Calculated properties

Crystal, System, Theory, Remark, Thermodynamic threshold (T = 0 K) [eV]
gas-phase dissociative ionization e⁻ + IrCp(CO) → IrCp + CO⁺ + 2 e⁻, -, ωB97M-V//ωB97X-D3(BJ), not checked against measurements; a ground state's spin is unsure, 16.96
gas-phase H2O⁺ formation via e⁻ + ZnCl2(OH2) → ZnCl2 + H2O⁺ + 2e⁻, -, r²SCAN-D4//ωB97X-D3(BJ), not checked against measurements, 12.93
gas-phase dipolar dissociation e⁻ + Mo(CO)4(PF3) → Mo(CO)3(PF3)⁻ + CO⁺ + e⁻, -, B2GP-PLYP-D3(BJ)//ωB97X-D3(BJ), not checked against measurements, 13.87
gas-phase ion-pair formation e⁻ + CH2FCH=CH2 → C2H3⁺ + CH2F⁻ + e⁻, parent molecule: 3-fluoropropene, ωB97M-V//ωB97X-D3(BJ), not checked against measurements, 12.58
the gas-phase ion-pair formation e⁻ + TaCl3I → TaCl2I⁺ + Cl⁻ + e⁻, -, ωB97M-V//ωB97X-D3(BJ), not checked against measurements, 8.26
gas-phase ion-pair dissociation e⁻ + SnHI2 → SnHI⁺ + I⁻ + e⁻, -, B2GP-PLYP-D3(BJ)//ωB97X-D3(BJ), not checked against measurements, 7.12
fragmentation of a free SbBr molecule into the Sb⁻ anion and atomic bromine upon electron capture, -, PBE0-D3(BJ)//ωB97X-D3(BJ), not checked against measurements, 1.66
the gas-phase dissociative electron attachment e⁻ + MoHCl2 → MoHCl + Cl⁻, -, ωB97M-V//ωB97X-D3(BJ), not checked against measurements, 0.35